crystal & case & theory & remark & ΔE_bulk of the parent phase relative to the m-phase (P21/c) [meV per cation] \\
\hline
free-standing (101) slab of polar orthorhombic (Pca21) Hf₀.₅Zr₀.₅O₂ with 8 cation layers & polar axis c, Hf and Zr in alternate planes, 1×2 cell, with 3 × (OH⁻ added on the positive face and H⁺ added on the negative face) per 74 Å² cell & PBEsol on r2SCAN+rVV10 geometries & not checked against measurements & 55.2 \\
t-HfO₂ (101) slab in vacuum (P42/nmc, 5 cation layers) & indexed on a 3.6 × 3.6 × 5.2 Å cell, with 4 × (O replaced by NH) on each face per 45 Å² cell & LDA on r2SCAN+rVV10 geometries & not checked against measurements & 114.6 \\
unsupported 4-cation-layer ZrO₂ (111) slab cleaved from the centrosymmetric orthorhombic Pbcn phase & indexed on a 5.0 × 5.6 × 5.2 Å cell, bare & PBEsol on r2SCAN+rVV10 geometries & not checked against measurements & 159.5 \\